Formula  Symmetry  Case  Functional  Remark  Result  expt.
ordered MgSn0.5Si0.5N2  C2, monoclinic  at a pressure of 12 GPa  GGA-PBE  doubtful  mh* (harmonic average over directions) 3.782 m₀  -
Cs2LiLuCl6  R-3m  -  DFT-LDA  -  mh* (harmonic average over directions) 1.713 m₀  -
YSc2InN4  I-4m2, tetragonal  -  WC  -  mh* (harmonic average over directions) 0.386 m₀  -
SnWO5  Cc, monoclinic  -2% axial strain in the [010] direction  r2SCAN meta-GGA  doubtful  mh* (harmonic average over directions) 7.382 m₀  -
CuBO2  P2_1/c, monoclinic  -  r2SCAN meta-GGA  -  mh* (harmonic average over directions) 2.587 m₀  -
rutile SnO2  P4_2/mnm, tetragonal  at a pressure of 4 GPa  DFT-LDA  -  mh* (harmonic average over directions) 1.351 m₀  -
AlGaO3  Cm  -  SCAN  doubtful  mh* (harmonic average over directions) 2.962 m₀  -
rhombohedral BiFeO3  R3c, rhombohedral  +1.2% (0001) biaxial strain  GGA-PBEsol  -  mh* (harmonic average over directions) 3.162 m₀; largest local magnetic moment (spin contribution) 3.473 Bohr magnetons; E(ε) − E(0) 3.322 meV atom⁻¹; average in-plane stress (σxx + σyy)/2 (tensile > 0) 3.644 GPa  unstrained BiFeO3 (R3c): ordered moment = 3.8 μB (for Fe, approximate)
GaSe  -  free-standing 2D crystal, ε = +1.5% along the shortest lattice translation, zero transverse strain  DFT-LDA  doubtful  mh* (harmonic average over directions) 2.830 m₀  -
ScGaAlN3  Cmmm, orthorhombic  -  GGA-PBE  -  mh* (harmonic average over directions) 0.357 m₀; energy relative to the ordered I4mm structure 33.28 meV atom⁻¹  -
GaAlN2  P3m1  -1% biaxial strain in the (0001) plane  GGA-PBEsol  -  mh* (harmonic average over directions) 0.664 m₀; E(ε) − E(0) 3.199 meV atom⁻¹; average in-plane stress (σxx + σyy)/2 (tensile > 0) -4.615 GPa  -
ordered In0.5Ga0.5As  P-4m2, tetragonal  at the lattice parameters of InGaP2  DFT-LDA  -  mh* (harmonic average over directions) 0.087 m₀  -
Ge2STe  Cm  +2% biaxial strain in the (001) plane  GLLB-SC  -  mh* (harmonic average over directions) 0.338 m₀  -
Pb2HfSnO6  P4/mmm, tetragonal  -  r2SCAN meta-GGA  doubtful  mh* (harmonic average over directions) 1.756 m₀  -
LiZn2InSe4  I-42m, tetragonal  at a pressure of 0.5 GPa  r2SCAN meta-GGA  -  mh* (harmonic average over directions) 0.371 m₀  -
LiAgCl2  R-3m, rhombohedral  -2% axial strain in the [0001] direction  r2SCAN meta-GGA  -  mh* (harmonic average over directions) 1.082 m₀; E(ε) − E(0) 0.923 meV atom⁻¹; σ (uniaxial, tension positive) -0.753 GPa  -
PbZrO3  Amm2, orthorhombic  -  r2SCAN meta-GGA  -  mh* (harmonic average over directions) 0.621 m₀  -
Zn2HfSnO6  R3, rhombohedral  -  GGA-PBEsol  doubtful  mh* (harmonic average over directions) 3.707 m₀  -
ordered W0.5Mo0.5S0.5Te1.5  Imm2, orthorhombic  -  rev-vdW-DF2  -  mh* (harmonic average over directions) 0.632 m₀  -
Mg4ZnO5  I4/m  -2% biaxial strain in the (001) plane  GGA-PBEsol  doubtful  mh* (harmonic average over directions) 1.775 m₀  -
GaYO3  R-3c, rhombohedral  -  revPBE  -  mh* (harmonic average over directions) 1.203 m₀  -
AlBN2  P3m1, trigonal  -  r2SCAN meta-GGA  -  mh* (harmonic average over directions) 0.965 m₀  -
Ge3Sn3N8  Pm  -  GGA-PBEsol  doubtful  mh* (harmonic average over directions) 2.099 m₀  -
BiInGa2O6  P-3m1, trigonal  -  GGA-PBEsol  -  mh* (harmonic average over directions) 2.019 m₀  -